Computed values

gas-phase Cl2O fragmenting into ClO and atomic chlorine by r²SCAN-D4//ωB97X-D3(BJ) (remark: not checked against measurements) -> bond dissociation energy (BDE) at 0 K 1.33 eV
the gas-phase dissociation B(NMe3) → B + NMe3 by PBE0-D3(BJ)//ωB97X-D3(BJ) (remark: not checked against measurements) -> bond dissociation energy (BDE) at 0 K 1.08 eV
gas-phase dissociation MoCp2F2 → MoCpF2 + Cp by r²SCAN-D4//ωB97X-D3(BJ) (remark: not checked against measurements; a ground state's spin is unsure) -> bond dissociation energy (BDE) at 0 K 2.45 eV
gas-phase dissociation ZrCl2(NEt2) → ZrCl(NEt2) + Cl by r²SCAN-D4//ωB97X-D3(BJ) (remark: not checked against measurements; a ground state's spin is unsure) -> bond dissociation energy (BDE) at 0 K 5.39 eV